Simulation summary

ordered Hg0.5Cd0.5Se (space group P3m1)
functional: mBJ
theoretical lowest direct band-gap energy E_dir: 0.750 eV

Heusler MnNi2Sn (space group Fm-3m), -1% [110] uniaxial strain
functional: DFT (PBEsol)
density of states within about 0.2 eV of the Fermi energy: 0.656 states/eV per atom
average band velocity magnitude at E_F: 4.342 10⁵ m/s
spin polarisation of the electronic states near the Fermi level: -27.72 %
largest atomic spin magnetic moment: 3.459 μ_B
E_strain: 0.277 meV atom⁻¹
uniaxial stress (+ tensile, − compressive): -0.757 GPa